{"compound": "BeAu2SiSe4", "space_group": "I-4", "method": "DFT-HSE06", "calculated least direct gap [eV]": 1.36}
{"compound": "ordered MgTe0.5Se0.5 (11-20)", "space_group": "R3m, #160", "method": "r²SCAN+rVV10", "semilocal electron affinity [eV]": 3.36, "semilocal ionisation energy [eV]": 5.82}
{"compound": "γ-nickel", "method": "DFT-r2SCAN", "shear modulus [GPa]": 110, "Young's modulus [GPa]": 283, "measured": "shear modulus 78 GPa (approximate), Young's modulus 207 GPa"}
{"compound": "ScYSrTe4 (111)", "space_group": "P2/m, #10", "method": "band alignment (HSE06, as a correction to r²SCAN+rVV10)", "margin for making hydrogen at pH 7 by HSE06 [eV]": -0.03, "margin for making oxygen at pH 7 by HSE06 [eV]": -0.37, "limiting margin for splitting neutral water by HSE06 at the most stable face [eV]": -0.37}
{"compound": "Gd2GeO5", "space_group": "P2_1/c, #14", "system": "neutral missing O atom (v_O), O-rich", "method": "DFT-r2SCAN", "formation energy [eV]": 3.42}
{"compound": "Ba2BiInS5", "space_group": "Cmc21", "method": "G₀W₀@r²SCAN (with r²SCAN's spin-orbit coupling added)", "calculated least direct gap by G0W0 with spin-orbit coupling [eV]": 2.89, "calculated excess of the least direct gap over the band gap by G0W0 with spin-orbit coupling [eV]": 0.44}
{"compound": "Zn2Ag2TeO6", "space_group": "C2/m, #12", "method": "the study of doping limits (r²SCAN, against HSE06's band edges)", "p-type doping limit above the valence-band top [eV]": 1.36}
{"compound": "Sc4Sb3Se", "space_group": "Cmmm", "system": "(010) surface", "method": "DFT-r2SCAN", "remark": "on the Sc2SbSe side of (010), N next to Sc, H to Sb and Sc", "energy of NH3's fragments side by side in r2SCAN [eV]": 0.50}
{"compound": "VTiLiO4", "space_group": "Imma, #74", "method": "r²SCAN+U", "largest atomic moment [μB]": 1.49, "magnetisation [T]": 0.00, "lead of parallel spins over the best other order [meV per magnetic atom]": -8}
{"compound": "HgZr3", "space_group": "Pm-3n, #223", "method": "DFT-r2SCAN", "bulk modulus [GPa]": 110}
{"compound": "Cu8Sr8BrF31", "space_group": "Cm, #8", "method": "r²SCAN+U", "remark": "the magnetic order is undecided", "magnetic moment [μB/atom]": 0.00}
{"compound": "Dy2(CN2)NCl", "space_group": "Cmmm", "method": "r²SCAN+rVV10", "volume [Å³/atom]": 15.3}
{"compound": "Cr5S8", "space_group": "C2/m, #12", "method": "DFT-r2SCAN", "formation energy [eV/atom]": -0.97}
{"compound": "Ni3SiH", "space_group": "Pm-3m, #221", "method": "DFT-r2SCAN", "formation energy [eV/atom]": -0.30}
{"compound": "CaAl2H8", "space_group": "P21/c", "method": "DFT-HSE06", "magnetic moment [μB/atom]": 0.00}
{"compound": "NiCo32B31", "space_group": "Pm, #6", "system": "no spin", "method": "DFT-r2SCAN", "density [g/cm³]": 7.70, "cohesive energy [eV/atom]": 5.67, "states at Fermi level [per eV per atom]": 0.377}
{"compound": "B1 cerium monotelluride", "method": "r²SCAN+rVV10", "calculated band gap [eV]": 0.00}
{"compound": "SnTm8Pb15Sb8O48 (10-1)", "space_group": "P1, #1", "method": "DFT-r2SCAN", "surface energy [J/m2]": 0.82}
{"compound": "AlZr", "space_group": "Fm-3m, #225", "method": "DFT-r2SCAN", "magnetic moment [μB/atom]": 0.00}
{"compound": "Ca7Sb3O2 (107)", "space_group": "I4/mmm, #139", "method": "DFT-r2SCAN", "surface energy [J/m2]": 0.65}
{"compound": "YTaGe", "space_group": "P4/nmm", "system": "(001) surface", "method": "DFT (LDA)", "work function [eV]": 2.65}
{"compound": "AgPd2Na (116)", "space_group": "I4/mmm, #139", "method": "DFT-r2SCAN", "work function [eV]": 3.67}
{"compound": "YCu4Si2", "space_group": "Cmmm", "system": "(041) surface", "method": "DFT-r2SCAN", "remark": "on (041), next to Cu and Si", "energy of H2's fragments side by side in r2SCAN [eV]": -0.35}
{"compound": "W7Ti8Tl8TeO40F8 (010)", "space_group": "C2, #5", "method": "DFT-r2SCAN", "remark": "may be polar", "surface energy [J/m2]": 0.69}
{"compound": "LaCu3O4", "space_group": "Pm-3n", "system": "(211) surface", "method": "DFT-r2SCAN", "work function [eV]": 4.62}
{"compound": "InZnAgTe3 (107)", "space_group": "I-42d, #122", "method": "r²SCAN+rVV10", "remark": "perhaps lowered by a distortion", "surface energy [J/m2]": 0.46}
{"compound": "Ba4SiAs4", "space_group": "P-43n", "method": "DFT-HSE06", "calculated least direct gap [eV]": 1.61, "calculated band gap with spin-orbit coupling [eV]": 1.52}
{"compound": "Hf7AgSrO16", "space_group": "P1, #1", "method": "DFT-r2SCAN", "bulk modulus [GPa]": 161}
{"compound": "In26TlP27", "space_group": "F-43m, #216", "method": "r²SCAN+rVV10", "shear modulus [GPa]": 34, "Young's modulus [GPa]": 87}
{"compound": "Co2Te3O8", "space_group": "C2/c, #15", "method": "DFT-r2SCAN", "largest atomic moment [μB]": 2.52, "magnetisation [T]": 0.00, "lead of parallel spins over the best other order [meV per magnetic atom]": -27}
{"compound": "Zn5Ni6Ti (021)", "space_group": "Cmmm, #65", "system": "no spin", "method": "DFT-r2SCAN", "work function [eV]": 4.76}
{"compound": "Ce3SiS2", "space_group": "Immm", "method": "r²SCAN+rVV10", "volume [Å³/atom]": 25.7}